Simulation summary

We ran PBEsol on tetragonal CaAuHg₃ [I4mm] and found that its calculated band gap is 0.00 eV.
We ran HSE06+D3(BJ) on monoclinic AsOFCl₂ [P2₁/c] (on the lattice of POFCl2) and found that its calculated band gap is 4.79 eV.